Simulation summary

compound, symmetry, functional, hole effective mass along a [m₀], hole mass parallel to the c-axis [m₀], b-axis hole effective mass [m₀]
VLa₃PbO₈, Cmcm, r2SCAN, 2.0, 7.2, 10